r²SCAN with semicore states run on amorphous In-Ga oxide (In:Ga = 1:2), O atom (bonded to 2 In and 1 Ga at 1.83 to 2.26 Å), defect-free, quenched sample 4 (remark: such values missed their lab check; a learned potential made the glass) finished: NQCC C_Q for ¹⁷O = 6.38 MHz
LAK on r²SCAN geometries run on amorphous phase of In-Ga-Zn-O with 2:3:1 cation stoichiometry, O atom (bonded to 3 Ga; to 3 Ga and 1 Zn without the defect; 2.23 Å from the defect) at an O vacancy (charge 0; the missing O was bonded to 3 In and 1 Ga; nearest metals In at 1.7 Å, In at 2.3 Å, Ga at 2.5 Å, Ga at 2.8 Å and In at 2.8 Å) (remark: such values missed their lab check; a learned potential made the glass; the sign means little, as η is near 1) finished: NQCC C_Q for ¹⁷O = -4.84 MHz
HSE06 on r²SCAN geometries run on non-crystalline Ga-Zn oxide of metal composition Ga:Zn = 2:1, O atom (bonded to 3 Ga; 3.24 Å from the defect) at interstitial H (charge -1; as a hydroxyl; nearest metals Ga at 2.5 Å, Ga at 2.7 Å, Ga at 3.1 Å, Ga at 3.3 Å and Ga at 3.3 Å) (remark: such values missed their lab check; a learned potential made the glass; metals trap two of the electrons; includes a lasting rearrangement of the glass) finished: NQCC C_Q for ¹⁷O = 6.02 MHz
r²SCAN with semicore states run on non-crystalline In-Zn oxide of metal composition In:Zn = 5:1, O atom (bonded to 4 In at 2.10 to 2.46 Å), non-defective cell, melt-quench realization 6 (remark: such values missed their lab check; a learned potential made the glass) finished: NQCC C_Q for ¹⁷O = 3.98 MHz
r²SCAN run on amorphous phase of In-Ga-Zn-O with 2:1:3 cation stoichiometry, O atom (bonded to 4 Zn; 3.37 Å from the defect) at an O vacancy holding two H (charge 0; as two H on metals; the missing O was bonded to 3 In and 1 Zn; nearest metals In at 2.0 Å, In at 2.1 Å, Zn at 2.5 Å, In at 2.6 Å and Zn at 3.2 Å) (remark: such values missed their lab check; a learned potential made the glass; the sign means little, as η is near 1) finished: NQCC C_Q for ¹⁷O = 1.85 MHz, quadrupole asymmetry parameter η = 0.93
r²SCAN run on amorphous phase of In-Ga-Zn-O with 1:2:1 cation stoichiometry, O atom (bonded to 2 In, 1 Ga and 1 Zn; 3.12 Å from the defect) at an O vacancy (charge 0; the missing O was bonded to 2 Ga and 1 Zn; nearest metals Zn at 1.6 Å, Ga at 1.7 Å, Ga at 2.3 Å, Ga at 2.8 Å and Zn at 3.7 Å) (remark: such values missed their lab check; a learned potential made the glass) finished: NQCC C_Q for ¹⁷O = 1.78 MHz, quadrupole asymmetry parameter η = 0.63
r²SCAN run on amorphous In-Ga-Zn oxide (In:Ga:Zn = 1:3:2), O atom (of a hydroxyl; neighbours Zn at 2.04 Å (which has 4 O), Ga at 2.13 Å (6 O), In at 2.47 Å (5 O); H at 0.971 Å; 0.97 Å from the defect) at interstitial H (charge -1; as a hydroxyl; nearest metals Zn at 2.4 Å, Ga at 2.4 Å, In at 2.7 Å, Zn at 2.8 Å and Zn at 2.8 Å) (remark: such values missed their lab check; a learned potential made the glass; metals trap two of the electrons, and in HSE06 such forms are almost never as stable as charge +1) finished: NQCC C_Q for ¹⁷O = -6.68 MHz, quadrupole asymmetry parameter η = 0.48
LAK on r²SCAN geometries run on non-crystalline In-Zn oxide of metal composition In:Zn = 2:1, O atom (bonded to 3 In and 1 Zn; 2.77 Å from the defect) at interstitial H (charge -1; as H on metal; nearest metals In at 1.8 Å, In at 2.0 Å, Zn at 2.9 Å, Zn at 3.1 Å and In at 3.4 Å) (remark: such values missed their lab check; a learned potential made the glass; usually not the lowest form at this charge) finished: NQCC C_Q for ¹⁷O = 1.42 MHz